Computed values

RPBE gives diffusion of F_i along the (113) twin interface in TiSi2 (Strukturbericht C54) (axes labelled shortest to longest as a, b, c) (remark: not checked against measurements; some host atoms leave their sites in the lowest form) a point-defect segregation energy from bulk TiSi2 (negative if exothermic) of -2.37 eV.